## O9Ra3Ta2Ti (P-1)
r2SCAN+U results
unsigned quadrupole coupling constant (QCC) of Ta: 205 MHz
highest nuclear quadrupole resonance frequency of tantalum: 43.1 MHz